Simulation summary

K$_{3}$Se$_{2}$S (P$\bar{6}$2m) by r2SCAN+SOC => SOC-corrected r2SCAN band gap 0.95 eV
SrRbSbS$_{4}$ (P2$_{1}$/m) by r2SCAN+rVV10 => VB1–VB2 splitting 0.01 eV
Ni$_{4}$Mg$_{3}$P$_{4}$ (Immm) by r²SCAN (remark: metallic, and in good metals electrons carry most of the heat) => B/G 2.01, longitudinal elastic wave velocity (v$_{l}$) 6.82 km s⁻¹, transverse elastic wave velocity v$_{t}$ 3.73 km s⁻¹, average sound speed v$_{avg}$ 4.16 km s⁻¹, Debye temperature 525 K, κ$_{min}$ 1.4 W/(m K)
AlGaPt$_{6}$Ba$_{2}$ (R$\bar{3}$m) by r²SCAN => reflectance at a wavelength of 450 nm 52 %, reflectance at a wavelength of 550 nm 51 %, reflectance at a wavelength of 633 nm 53 %, reflectance at a wavelength of 650 nm 53 %